At the r2SCAN with HSE06 band edges level, BaSi6 on SiGe(110) shows an n-SBH of 0.599 eV and a p-SBH of 0.436 eV.
According to a dielectric-dependent hybrid + SOC, SrHfO3/KTaO3 on Sr0.5Pb0.5Hf0.5Sn0.5O3(001) has a band offset VBM(SrHfO3) − VBM(KTaO3) of -0.478 eV, a calculated band gap E_g of SrHfO3 of 6.43 eV and a calculated band gap E_g of KTaO3 of 3.59 eV.